Q: What does r²SCAN give for an O atom (bonded to 2 In and 2 Zn; 2.59 Å from the defect) at an O vacancy (charge 0; the missing O was bonded to 1 In and 3 Zn; nearest metals Zn at 1.6 Å, In at 1.6 Å, Zn at 2.3 Å, Zn at 3.0 Å and Zn at 3.1 Å) in low-density a-InGaZnO4 (ρ = 4.75 g/cm³) (remark: not checked against measurements; a learned potential made the glass; includes a lasting rearrangement of the glass; with the core hole its sign may differ)?
A: The initial-state O 1s core-level shift (CLS) from the mean O binding energy in the defect-free film is -0.24 eV and the initial-state chemical shift of the O 1s XPS binding energy from the same atom's defect-free value is -0.03 eV.